First-principles data

With DFT-PBEsol, we obtain for the (010) surface of ordered Sr$_{0.25}$Ca$_{0.75}$O (C2/m) (6.9-Å-thick slab) an ionization potential (IP) of 3.57 eV. With DFT-PBEsol, we obtain for the (110) surface of monoclinic NaOH (9.4-Å-thick slab) a slab thickness d between the centres of the outermost atoms of 9.598 Å and a minimum distance between any two atoms of 0.973 Å. With DFT-PBEsol, we obtain for SnGeSi2O8 (C2) a polycrystalline shear modulus in the Voigt-Reuss-Hill approximation of 21.76 GPa, a Young's modulus (Voigt–Reuss–Hill average) of 43.06 GPa, an ω$_{max}$(Γ) of the simulation cell of 1070 cm⁻¹ and an E$_{mix}$ (ref. SnSiO$_{4}$ and GeSiO$_{4}$, both C2221) of 0.680 meV atom⁻¹. With DFT (LDA), we obtain for ordered In$_{0.5}$Ga$_{0.5}$AlO$_{3}$ (Cm) an incompressibility of 149 GPa. Calculations on Sb4SeS2Te3 (P1) with PBE+D3(BJ) yield an average bond length from Se to its 3 closest atoms of 2.827 Å. Calculations on the (001) surface of MnAs (Pnma) (8.9 Å film) with rev-vdW-DF2 (remark: doubtful: it includes the strain energy of another functional's geometry) yield a surface energy γ of 1.63 J m⁻². Calculations on a bismuth-for-tin substitution (site 4 of 4) in ordered SnS$_{1.75}$Se$_{0.25}$ (Pm) (1/8 substitution) with r²SCAN+D3(BJ) yield a substitution energy of 1.41 eV. Calculations on the (110) surface of SrPd$_{2}$BiP (I4mm) (4.4-Å-thick slab) with r²SCAN+rVV10 yield a computed band-gap energy of 0.00 eV.